| formula | space group | method | density of states effective mass for electrons [m₀] | effective conduction band density of states (300 K) [cm⁻³] | energy of the next conduction band above the lowest one [eV] | density-of-states mass md* for holes [m₀] | effective density of states in the valence band at room temperature [cm⁻³] | energy offset between the first and second valence bands [eV] |
|---|---|---|---|---|---|---|---|---|
| (H₃O)₂SO₄·6H₂O | No. 9 | r²SCAN+rVV10 | 0.55 | 1e+19 | 1.29 | 25 | 3.1e+21 | 0.00 |